DFT results

- GaN, F_N–Zn_Ga center, charge 0, spin 1/2, about C1 symmetry, nucleus: N with 4 Ga at 1.94 to 1.96 Å, 1.96 Å from the atom with the most spin, the higher in isotropic coupling's size of 2 such: PBEsol on HSE06 geometries (remark: this charge is never the stable one) ¹⁴N Fermi contact hyperfine constant 27.6 MHz, dipolar hyperfine coupling T of ¹⁴N (A∥ = A_iso + 2T) 2.62 MHz, ¹⁴N quadrupole coupling constant e²qQ/h -0.14 MHz, site spin magnetisation (Voronoi-cell integration) 0.062 electrons
- beta-N₄Si₃ (space group P6₃/m), Hg_Si, charge -3, spin 1/2, about Cs symmetry, nucleus: N with 3 Si at 1.74 to 1.76 Å, 3.15 Å from the atom with the most spin: PBEsol on HSE06 geometries (remark: this charge is never the stable one) ¹⁴N Fermi contact hyperfine constant 4.74 MHz, dipolar hyperfine coupling T of ¹⁴N (A∥ = A_iso + 2T) 1.93 MHz, ¹⁴N quadrupole coupling constant e²qQ/h -2.30 MHz, site spin magnetisation (Voronoi-cell integration) 0.049 electrons
- AlN, C_N–Ti_Al center, charge +1, spin 1/2, about C3v symmetry, nucleus: N with 1 Ti at 1.92 Å and 3 Al at 1.92 to 1.93 Å, 3.15 Å from the atom with the most spin, mean of 3 alike: hybrid DFT (HSE06) ¹⁴N Fermi contact hyperfine constant -0.80 MHz, dipolar hyperfine coupling T of ¹⁴N (A∥ = A_iso + 2T) 0.06 MHz, ¹⁴N quadrupole coupling constant e²qQ/h -0.41 MHz, η_EFG 0.21, site spin magnetisation (Voronoi-cell integration) -0.006 electrons, p-orbital spin population in the atom's PAW sphere -0.006 electrons
- hexagonal BN, Be_B–Be_B center, at the measured lattice, charge -1, spin 1/2, about C2 symmetry, nucleus: N with 1 B at 1.41 Å and 2 Be at 1.58 Å, with the most spin: r2SCAN on HSE06 geometries (remark: in a test radical the isotropic part was over 25% off the all-electron value) ¹⁴N Fermi contact hyperfine constant 35.7 MHz, dipolar hyperfine coupling T of ¹⁴N (A∥ = A_iso + 2T) 33.3 MHz